DFT results

r2SCAN run on epsilon-Ti2N, (101)-oriented surface, 5.1 Å film finished: density of electronic states g(E) within roughly 0.2 eV on either side of the Fermi level = 0.980 states/eV per atom
r2SCAN+D3(BJ)-ATM run on Ga4NAs2Sb (I-42m) finished: atomic volume = 20.2 Å³ per atom